First-principles data

* NbTa₂P (Cmcm, #63): PET-OMAD-S (machine-learned potential) (remark: without LO-TO splitting) maximum zone-center phonon frequency (no LO-TO splitting) 392 1/cm
* MgCa₂Ba (P4/mmm, #123): PET-OMAD-S (machine-learned potential) (remark: without LO-TO splitting) maximum zone-center phonon frequency (no LO-TO splitting) 180 1/cm
* TiZr₂S₄Se₂ (Cm, #8): PET-OMat-S+D3(BJ) (machine-learned potential) (remark: without LO-TO splitting) maximum zone-center phonon frequency (no LO-TO splitting) 336 1/cm
* RhMn₄Ta₅ (P4/mmm, #123): DFT-PBEsol (remark: without LO-TO splitting) maximum zone-center phonon frequency (no LO-TO splitting) 287 1/cm
* Co₄WTi₅ (P4/mmm, #123): DFT-PBEsol (remark: without LO-TO splitting) maximum zone-center phonon frequency (no LO-TO splitting) 340 1/cm
* SnGe7C2 (I-4m2): DFT-PBEsol (remark: without LO-TO splitting) maximum zone-center phonon frequency (no LO-TO splitting) 494 1/cm
* Al₃Au₂IrHf₃ (P-62m, #189): DFT-PBEsol (remark: without LO-TO splitting) maximum zone-center phonon frequency (no LO-TO splitting) 372 1/cm
* In2AlPSb2 (I-4m2): PET-OMat-S (machine-learned potential) (remark: without LO-TO splitting) maximum zone-center phonon frequency (no LO-TO splitting) 313 1/cm
* ZnHgS₂ (Pmc2₁, #26): vdW-DF-C09 (remark: without LO-TO splitting) maximum zone-center phonon frequency (no LO-TO splitting) 331 1/cm
* GaCoRuTa (F-43m, #216): SevenNet-0 (machine-learned potential) (remark: without LO-TO splitting) maximum zone-center phonon frequency (no LO-TO splitting) 159 1/cm
* Al₇Ag₂ (P-31m, #162): EAM (force field) (remark: without LO-TO splitting) maximum zone-center phonon frequency (no LO-TO splitting) 266 1/cm
* HfTiNi2 (P21/m): DFT-PBEsol (remark: without LO-TO splitting) maximum zone-center phonon frequency (no LO-TO splitting) 256 1/cm
* SnAuScS₂Se (Cmcm, #63): DFT-PBEsol (remark: without LO-TO splitting) maximum zone-center phonon frequency (no LO-TO splitting) 329 1/cm
* NbRhNi2 (Pmmn): SevenNet-l3i5 (machine-learned potential) (remark: without LO-TO splitting) maximum zone-center phonon frequency (no LO-TO splitting) 239 1/cm
* CuBiO3 (Pnma): DFT-PBEsol (remark: without LO-TO splitting) maximum zone-center phonon frequency (no LO-TO splitting) 595 1/cm
* CrMo₄Ta₃ (P4/mmm, #123): DFT-PBEsol (remark: without LO-TO splitting) maximum zone-center phonon frequency (no LO-TO splitting) 304 1/cm
* Ir₂RuY₄ (R-3m, #166): PET-OMAD-S (machine-learned potential) (remark: without LO-TO splitting) maximum zone-center phonon frequency (no LO-TO splitting) 186 1/cm
* Ga₂Cu₃NiHf₂ (P3m1, #156): DFT-PBEsol (remark: without LO-TO splitting) maximum zone-center phonon frequency (no LO-TO splitting) 239 1/cm
* Cd₆S₅Te (C2, #5): PET-MAD-S 1.6 (machine-learned potential) (remark: without LO-TO splitting) maximum zone-center phonon frequency (no LO-TO splitting) 287 1/cm
* ZnPt₂Rh (I4/mmm, #139): PET-OMat-S (machine-learned potential) (remark: without LO-TO splitting) maximum zone-center phonon frequency (no LO-TO splitting) 206 1/cm
* Zr₃Hf₂YN₆ (C2/m, #12): DFT-PBEsol (remark: without LO-TO splitting) maximum zone-center phonon frequency (no LO-TO splitting) 558 1/cm
* GaInNAs (P3m1, #156): DFT-PBEsol (remark: without LO-TO splitting) maximum zone-center phonon frequency (no LO-TO splitting) 539 1/cm
* Ti3Rh4Au (R-3m): PET-OMAD-S (machine-learned potential) (remark: without LO-TO splitting) maximum zone-center phonon frequency (no LO-TO splitting) 297 1/cm
* Mo₈W (I4/mmm, #139): EAM (force field) (remark: without LO-TO splitting) maximum zone-center phonon frequency (no LO-TO splitting) 256 1/cm